DFT results

Task: estimate the r²SCAN result for the (100) surface of Nb₂Ti₃C₅ (C2/m) (4.4 Å film).
Answer: work function φ 4.11 eV

Task: estimate the SCAN+rVV10 result for the (001) surface of Ta2MoO6 (P42/mnm) (17.0 Å film) (remark: doubtful: it includes the strain energy of another functional's geometry).
Answer: surface energy 2.54 J/m2

Task: estimate the PBEsol result for a (010) film of Nb3MoRu2 (about 13 Å thick ({110} on the underlying cubic axes), with Rh for the outermost Ru).
Answer: theoretical energy gap 0.00 eV

Task: estimate the HSEsol result for the (110) surface of WFe₂Al (P4/mmm) (12.1 Å film).
Answer: work function φ 4.89 eV